cyclo[CH2CH2CH2CH2CH2CH2CH2CH2] adsorbed on Al/Cu-terminated η2-CuAl(001) (axes b < c < a) by rev-vdW-DF2 (remark: this method missed its lab check on binding energies) -> G_ads (harmonic), 10 Pa, 200 °C 0.62 eV, G_ads (harmonic), 10 Pa, 300 °C 0.87 eV, G_ads (harmonic), 10 Pa, 400 °C 1.11 eV
Al(CH3)F2 adsorbate on Rh(100) by r2SCAN+rVV10//rev-vdW-DF2 (remark: the same calculation in rev-vdW-DF2 missed its lab check on binding energies; some starts fell apart, so it may be short-lived) -> G_ads (harmonic), 10 Pa, 200 °C -0.39 eV, G_ads (harmonic), 10 Pa, 300 °C -0.15 eV, G_ads (harmonic), 10 Pa, 400 °C 0.09 eV
HBr on (010)-oriented ScSi with a mixed Sc/Si terminating layer (crystal axes chosen so that c < a < b) by optB88-vdW//rev-vdW-DF2 (remark: the same calculation in rev-vdW-DF2 missed its lab check on binding energies; some starts fell apart, so it may be short-lived) -> G_ads (harmonic), 10 Pa, 200 °C 0.52 eV, G_ads (harmonic), 10 Pa, 300 °C 0.73 eV, G_ads (harmonic), 10 Pa, 400 °C 0.94 eV
AlH2(CH3) adspecies on the Al termination of Ni2Al3(10-11) by RPBE//rev-vdW-DF2 (remark: the same calculation in rev-vdW-DF2 missed its lab check on binding energies) -> G_ads (harmonic), 10 Pa, 200 °C -0.64 eV, G_ads (harmonic), 10 Pa, 300 °C -0.38 eV, G_ads (harmonic), 10 Pa, 400 °C -0.13 eV
Al(dmap)I2 adsorbed on Al-terminated NiAl(100), dmap: 1-dimethylamino-2-propoxide by optB88-vdW//rev-vdW-DF2 (remark: the same calculation in rev-vdW-DF2 missed its lab check on binding energies; some starts fell apart, so it may be short-lived) -> G_ads (harmonic), 10 Pa, 200 °C -1.59 eV, G_ads (harmonic), 10 Pa, 300 °C -1.29 eV, G_ads (harmonic), 10 Pa, 400 °C -0.99 eV
O2 adsorbate on Ir(100) by r2SCAN+rVV10//rev-vdW-DF2 (remark: the same calculation in rev-vdW-DF2 missed its lab check on binding energies) -> G_ads (harmonic), 10 Pa, 200 °C -0.71 eV, G_ads (harmonic), 10 Pa, 300 °C -0.46 eV, G_ads (harmonic), 10 Pa, 400 °C -0.22 eV
Al(CH3CH(CH2)CH3)2(hfac) adsorbed on Al/Cu-terminated θ-CuAl2(101), hfac: hexafluoroacetylacetonate by r2SCAN+rVV10//rev-vdW-DF2 (remark: the same calculation in rev-vdW-DF2 missed its lab check on binding energies; the surface itself rearranges) -> G_ads (harmonic), 10 Pa, 200 °C -0.53 eV, G_ads (harmonic), 10 Pa, 300 °C -0.20 eV, G_ads (harmonic), 10 Pa, 400 °C 0.13 eV
adsorbed CH2CO on Al/Ru-terminated RuAl(110) by RPBE//rev-vdW-DF2 (remark: the same calculation in rev-vdW-DF2 missed its lab check on binding energies; some starts fell apart, so it may be short-lived) -> G_ads (harmonic), 10 Pa, 200 °C 0.18 eV, G_ads (harmonic), 10 Pa, 300 °C 0.45 eV, G_ads (harmonic), 10 Pa, 400 °C 0.72 eV
Al(C2H5)Cl2/D0_23-ZrAl3(110) (Al-terminated) by rev-vdW-DF2 (remark: this method missed its lab check on binding energies) -> G_ads (harmonic), 10 Pa, 200 °C -0.65 eV, G_ads (harmonic), 10 Pa, 300 °C -0.37 eV, G_ads (harmonic), 10 Pa, 400 °C -0.10 eV
adsorbed Al(Me-amd)(C2H5)2 on IrAl(110) with Al/Ir termination, Me-amd: N,N'-dimethylacetamidinate by rev-vdW-DF2 (remark: this method missed its lab check on binding energies) -> G_ads (harmonic), 10 Pa, 300 °C -0.01 eV, G_ads (harmonic), 10 Pa, 400 °C 0.35 eV
MoOBr4 adsorbed on Si-terminated Mo5Si3(110) by RPBE//rev-vdW-DF2 (remark: the same calculation in rev-vdW-DF2 missed its lab check on binding energies) -> G_ads (harmonic), 10 Pa, 200 °C -0.36 eV, G_ads (harmonic), 10 Pa, 300 °C -0.07 eV, G_ads (harmonic), 10 Pa, 400 °C 0.22 eV
Co(tmeda)Cl2 adsorbed on Si-terminated CoSi2(111), tmeda: tetramethylethylenediamine by rev-vdW-DF2 (remark: this method missed its lab check on binding energies; some starts fell apart, so it may be short-lived) -> G_ads (harmonic), 10 Pa, 200 °C -0.82 eV, G_ads (harmonic), 10 Pa, 300 °C -0.51 eV, G_ads (harmonic), 10 Pa, 400 °C -0.21 eV
C6H6 adsorbed on Pt(111) by optB88-vdW//rev-vdW-DF2 (remark: the same calculation in rev-vdW-DF2 missed its lab check on binding energies) -> G_ads (harmonic), 10 Pa, 200 °C -0.48 eV, G_ads (harmonic), 10 Pa, 300 °C -0.20 eV, G_ads (harmonic), 10 Pa, 400 °C 0.08 eV
CH2CNH(ads) on the mixed Ni–Si termination of NiSi(010) (unit cell edges b < a < c) by rev-vdW-DF2 (remark: this method missed its lab check on binding energies) -> G_ads (harmonic), 10 Pa, 200 °C -1.41 eV, G_ads (harmonic), 10 Pa, 300 °C -1.12 eV, G_ads (harmonic), 10 Pa, 400 °C -0.84 eV
Al(C2H5)2I adspecies on the Al termination of Al3Ta(110) by r2SCAN+rVV10//rev-vdW-DF2 (remark: the same calculation in rev-vdW-DF2 missed its lab check on binding energies; some starts fell apart, so it may be short-lived) -> G_ads (harmonic), 10 Pa, 300 °C -0.25 eV, G_ads (harmonic), 10 Pa, 400 °C 0.04 eV
SiBr3Cl bound to the Si-terminated (210) face of HfSi (unit cell with b < c < a) by rev-vdW-DF2 (remark: this method missed its lab check on binding energies) -> G_ads (harmonic), 10 Pa, 200 °C 0.42 eV, G_ads (harmonic), 10 Pa, 300 °C 0.68 eV, G_ads (harmonic), 10 Pa, 400 °C 0.93 eV
HfCp2Cl2 adsorbed on Hf/N-terminated HfN(100) by r2SCAN+rVV10//rev-vdW-DF2 (remark: the same calculation in rev-vdW-DF2 missed its lab check on binding energies) -> G_ads (harmonic), 10 Pa, 200 °C -0.93 eV, G_ads (harmonic), 10 Pa, 300 °C -0.66 eV, G_ads (harmonic), 10 Pa, 400 °C -0.39 eV
adsorbed CH3CCH on Si/Ti-terminated Ti5Si3(0001) by r2SCAN+rVV10//rev-vdW-DF2 (remark: the same calculation in rev-vdW-DF2 missed its lab check on binding energies; run without spin, with rev-vdW-DF2's change with spin added; the program warned about an electronic state) -> G_ads (harmonic), 10 Pa, 200 °C -3.20 eV, G_ads (harmonic), 10 Pa, 300 °C -2.91 eV, G_ads (harmonic), 10 Pa, 400 °C -2.63 eV
AlH2(Me-amd)* on Co(0001), Me-amd: N,N'-dimethylacetamidinate by optB88-vdW//rev-vdW-DF2 (remark: the same calculation in rev-vdW-DF2 missed its lab check on binding energies) -> G_ads (harmonic), 10 Pa, 200 °C -0.75 eV, G_ads (harmonic), 10 Pa, 300 °C -0.43 eV, G_ads (harmonic), 10 Pa, 400 °C -0.12 eV
W((CH3)3CN)2(N(CH3)2)2 adsorbed on Si-terminated tetragonal WSi2(112) by optB88-vdW//rev-vdW-DF2 (remark: the same calculation in rev-vdW-DF2 missed its lab check on binding energies) -> G_ads (harmonic), 10 Pa, 200 °C -1.30 eV, G_ads (harmonic), 10 Pa, 300 °C -0.91 eV, G_ads (harmonic), 10 Pa, 400 °C -0.52 eV